Computed values

| formula | case | theory | remark | result |
|---|---|---|---|---|
| V_O defect in the TiN(001)–m-HfO2(010)–TiN(001) sandwich | in monoclinic HfO2, 6.9 Å from the outermost electrode layer at interface 1, site with 4 Hf nearest neighbours, areal density 9.4×10¹³ cm⁻² | DFT-r2SCAN | one site in one model; not checked against measurements | formation energy at the electrode's Fermi level (against O2 molecules) 6.56 eV; scavenging energy to move this site's O into the electrode (negative if favourable) (on an inner site of the electrode's N, which is pushed towards the interface or into it) 6.66 eV; scavenging energy to move this site's O into the electrode (negative if favourable) (in a vacancy of N that the electrode already has) 2.00 eV; energy to move this site's O to the nearer interface (negative if favourable) 0.44 eV |
| interstitial O in a stack with an a-Al2O3 dielectric, TiN(001) top and bottom electrodes and 5.2 extra O per nm² | 9.0 Å from the electrode's outermost atomic layer at interface 2, in the amorphous Al2O3, 8.6×10¹³ cm⁻² | DFT-HSE06 | one site in one model; includes a wider rearrangement of the stack; a lone defect's would differ; only one void was searched; not checked against measurements | formation energy at the electrode's Fermi level (against O2 molecules) 0.05 eV |
| Si at Ti's lattice site in an m-HfO2(001) stack between Ti3AlC(001) electrodes | on a site coordinated to 4 Al + 1 C + 1 O in the electrode plane adjoining interface 1, at an areal concentration of 7.5×10¹³ cm⁻² | LAK | one site in one model; includes another atom's leaving its site; far spins add noise; not checked against measurements | formation energy at the electrode's Fermi level (against Si and hcp Ti) 1.79 eV |
| H interstitial in a Mo(110)/monoclinic HfO2(010)/Mo(110) stack | 9.4×10¹³ defects/cm² in monoclinic HfO2, 10.2 Å from the electrode's outermost atomic layer at interface 1 | LAK | one site in one model; only one void was searched; not checked against measurements | formation energy at the electrode's Fermi level (against H2 molecules) 1.34 eV |
| interstitial O in a stack of monoclinic ZrO2(010) between TiN(001) electrodes with 5.5 more O per nm² | 2.5 Å from the electrode's outer plane at interface 1, 9.2×10¹³ per cm² | DFT-r2SCAN | one site in one model; not checked against measurements | formation energy at the electrode's Fermi level (against O2 molecules) -1.93 eV |
| C on O's site in a stack of monoclinic HfO2(010) between W(110) electrodes with 5.6 more O per nm² | 1.5 Å from the electrode's outer plane at interface 1, at a site bonded to 2 Hf + 2 W, 9.4×10¹³ per cm² | DFT-HSE06 | one site in one model; not checked against measurements | formation energy at the electrode's Fermi level (against graphite and O2 molecules) 4.32 eV |
| interstitial H in a stack of amorphous SiO2 between TiN(001) electrodes with 1.7 more O per nm² | 3.2 Å inside the electrode from interface 1, 8.6×10¹³ per cm² | DFT-r2SCAN | one site in one model; not checked against measurements | formation energy at the electrode's Fermi level (against H2 molecules) 2.29 eV |
| TiN(111)/orthorhombic Hf0.5Zr0.5O2/TiN(111) heterostructure with one O atom replaced by N | mixed Hf/Ti site (2 Hf, 3 Ti), 1.4 Å from the electrode's outermost plane at interface 2, 6.3×10¹³ cm⁻² | LAK | one site in one model; far spins add noise; not checked against measurements | formation energy at the electrode's Fermi level (against N2 molecules and O2 molecules) 2.11 eV |